Calculated properties

- orthorhombic Pb3GeO (Imma): PBEsol average volume per atom 23.6 Å^3/atom
- orthorhombic HgCd2S2Se (Imm2): r²SCAN enthalpy of formation -0.59 eV atom⁻¹
- ScRh2NiB (P4/mmm): LDA N(E) within ~0.2 eV of EF 0.057 states/eV per atom
- TiV4W (F-43m), +2% biaxial strain in the (001) plane: r²SCAN (remark: without LO-TO splitting) top zone-centre optical mode 378 cm⁻¹
- trigonal Ag2CuAl9 (P-3m1): EAM (force field) (remark: without LO-TO splitting) top zone-centre optical mode 296 cm⁻¹
- Mg2IrPtCu4 (I4/mmm): MS-B86bl N(E) within ~0.2 eV of EF 0.348 states/eV per atom
- cubic TiIrBi (F-43m): PBEsol+DMFT max. long-lived d moment (PM state) 0.000 μ_B, largest instantaneous d-shell magnetic moment 1.577 μ_B
- trigonal MgHg2Zn3S6 (P3m1), at p = 1.5 GPa: r²SCAN average volume per atom 21.6 Å^3/atom
- monoclinic ordered GaAl0.5In0.5NAs (Pm): HSE06 N(E) within ~0.4 eV of EF 0.016 states/eV per atom, alloy formation enthalpy from the Pmn21 parent compounds GaAlNAs and GaInNAs 9.726 meV per atom
- BaSrPd2Si2Ge4 (Amm2): SevenNet-0 (machine-learned potential) enthalpy of formation -0.56 eV atom⁻¹
- monoclinic RuAsTe (P21/c): HSE06 average volume per atom 19.5 Å^3/atom
- rhombohedral EuOH (R-3m), -1.5% biaxial strain parallel to (0001): r²SCANh net spin moment 2.00 μ_B/atom
- orthorhombic ordered Ge0.5Si0.5O2 (Cmmm), +2% biaxial strain parallel to (001): r²SCANh calculated band gap Eg 4.72 eV
- Ti2TaMo2 (R-3m): PBEsol N(E) within ~0.2 eV of EF 1.153 states/eV per atom, polycrystalline shear modulus in the Voigt-Reuss-Hill approximation 65.36 GPa, VRH-averaged elastic modulus E 175.9 GPa, elastic constant C11 273.1 GPa, elastic constant C12 157.4 GPa, elastic constant C13 136.5 GPa
- monoclinic ZrNbSi2O7 (C2): PBEsol (remark: doubtful: a missing or small moment may come from starting with too little spin, or none) N(E) within ~0.4 eV of EF 0.282 states/eV per atom
- CdI2-type SnSe2: r²SCAN+D3(BJ) a 3.826 Å, lattice constant c 6.222 Å, density 5.824 g/cm³, mean nearest-neighbour (NN) spacing 2.713 Å, minimum distance from Sn to any other atom 2.713 Å [experiment: a = 3.81, c = 6.14 Å (single crystal), density = 6.01 g/cm³ (trigonal)]